Simulation summary

Cu3Au-type Pt$_3$Sn, at 7.5 GPa / DFT (r2SCAN) / minimum optical phonon frequency ω$_{min}$ at the Γ point (imaginary modes negative): 97.44 cm-1
Cd$_2$Zn$_3$S$_4$Se (space group R3m), under biaxial strain of -1.2% in the (0001) plane / DFT-PBE / harmonic average of the effective mass of holes over crystal directions: 0.350 m_0 / E$_{strained}$ − E$_{unstrained}$: 2.288 meV/atom / mean in-plane stress (negative in compression): -1.330 GPa
BaSrZrTiO$_6$ (space group P4/n) / DFT-PBEsol (remark: doubtful) / harmonic average of the effective mass of holes over crystal directions: 1.431 m_0
MgLaAlO$_4$ (space group I4mm) / mBJ / CBM effective mass: 0.56 m_0
SrAs$_2$O$_6$ (space group P$\bar{3}$1m), using the CaAs$_2$O$_6$ cell parameters / DFT-PBE / nearest-neighbor distance averaged over all atoms: 1.918 Å / average Sr-site bond length (6 nearest neighbors): 2.439 Å
PtPdGeSi (space group Pmn2$_1$), uniaxially strained by +2% along [001] / DFT (r2SCAN) / average DOS within approximately ±0.2 eV of the Fermi level: 0.238 states/eV per atom
Ca$_3$In (space group Fm$\bar{3}$m), under biaxial strain of +0.75% in the (111) plane / DFT (r2SCAN) / cell volume per atom: 33 A^3/atom
ZnSnBr$_6$ (space group R$\bar{3}$), using the ZnTiBr$_6$ cell parameters / DFT-PBEsol / computed minimum vertical band gap: 0.849 eV
Cu$_2$AuAg (space group Pmm2), under biaxial strain of -1% in the (001) plane / DFT-PBE / average DOS within approximately ±0.2 eV of the Fermi level: 0.287 states/eV per atom / average Fermi velocity: 9.419 10⁵ m/s / E$_{strained}$ − E$_{unstrained}$: 1.994 meV/atom / mean in-plane stress (negative in compression): -1.932 GPa
CsLiPb$_2$Cl$_6$ (space group P4/mmm) / DFT (LDA) / cell volume per atom: 34 A^3/atom
SiGe$_3$ (space group P3m1) / PBEsol+SOC (remark: doubtful: it includes the strain energy of another functional's geometry) / formation energy from the elements: 0.0 eV per atom
AgNaO (space group P4/mmm) / DFT-PBE / single-crystal elastic constant C44: 16.92 GPa / Poisson's ratio (Voigt–Reuss–Hill average): 0.268 / polycrystalline longitudinal sound velocity: 4.230 km/s / polycrystalline transverse sound velocity: 2.382 km/s / Debye temperature derived from elastic moduli: 311.3 K
WMo3S4Se4 (space group Pm), -3% biaxial strain in the (001) plane / PBE+D3(BJ) / cell volume per atom: 18 A^3/atom
W3MoSi8 (space group C2/m) / PET-OMat-S (machine-learned potential) / cell volume per atom: 14 A^3/atom
MnAl$_2$B$_6$ (space group C2/m) / DFT-PBE / magnetic moment: 0.2 μ_B/atom
HfZr$_3$Au$_6$In$_6$ (space group I$\bar{4}$2m) / DFT (r2SCAN) / average DOS within approximately ±0.4 eV of the Fermi level: 0.590 states/eV per atom